Computed values

DFT (r2SCAN) gives HePTa₄ in I422 (spin-unpolarized) a theoretical density of 13.89 g/cm³, an E_coh per atom of 5.58 eV atom⁻¹ and a D(E_F) of 0.767 per eV per atom. DFT (r2SCAN) predicts that the (100) surface plane of zinc(II) oxide (ZnO) in Cmmm has a surface formation energy of 0.7 J/m^2. hybrid DFT (HSE06) gives Se₂Sr₃Te in Immm a computed energy band gap of 2.7 eV. HSE06 with spin-orbit coupling where it matters, averaged at 300 K, over all directions gives CdS₃SeZn₃ in Cm (carriers: holes) an average effective mass of holes with the HSE06 hybrid functional of 0.73 mₑ. r2SCAN+rVV10 gives As₄Ga₁₀Te₁₂Zn₃ in P4̄3n a Wulff-shape surface energy Σγ_hkl A_hkl/ΣA_hkl of 0.54 J/m^2, an area fraction of the dominant facet family in the Wulff shape of 98 %, a flatness of the crystal's equilibrium form of 1, an elongation of the equilibrium crystal shape of 1, a sphericity of the Wulff shape of 0.91 and a formation energy at a particle size of 5 nm of -0.311 eV atom⁻¹. hybrid DFT (HSE06) gives Al₃As₃MgTe in Pca2₁ a V/N of 25 Å^3/atom. DFT (r2SCAN) gives the (011) surface plane of AsMgPd₂ in Pnma (remark: perhaps lowered by a distortion) a surface formation energy of 0.9 J/m^2. DFT (r2SCAN) predicts that LaNiSi in I4₁md has an rms electron velocity at the Fermi level of 2.66 10⁵ m/s, a Drude plasma frequency for E ∥ a of 2.94 eV, a plasma frequency along the b axis of 2.94 eV and an ω_p (E ∥ c) of 2.24 eV. r2SCAN+rVV10 gives CuAlS2 in P-4m2 a ΔH_f of -1.0 eV atom⁻¹. DFT (r2SCAN) gives Sc3Ti3N5 in P21/c a B_0 of 208 GPa. r2SCAN+rVV10 predicts that Al₂Ga₂GeSb₂Te in C2 has a hydrogenic donor binding energy of 12.4 meV, an effective Bohr radius of a hydrogenic donor of 41.6 angstrom and an ε_static (point-charge screening) of 13.8. DFT (r2SCAN) gives O₁₀Rh₅Tl₂ in P2₁/m a ΔH_f of -0.9 eV atom⁻¹. the study of a defect (r2SCAN+rVV10, against HSE06's band edges) gives an In-on-Sn substitution (In_Sn) in Ag₂Al₂PbS₈Sn₃ in P2₁ a dopant defect formation energy with E_F at the centre of the gap of 0.78 eV. DFT (r2SCAN) gives the (114) surface plane of hafnium digermanide (HfGe₂) in Pmmn a surface formation energy of 1.1 J/m^2. DFT (r2SCAN) predicts that La₂Ni₃PdSb₄ in P4/nmm has a V/N of 21 Å^3/atom. r2SCAN, initial state alone gives Cl₄H₂IK₅O₁₂Pt₂S₄ in Cm (element: Pt) a mean initial-state Pt 4f7/2 core-level binding energy of 70.37 eV and a range of initial-state Pt 4f7/2 binding energies across sites of 1.69 eV.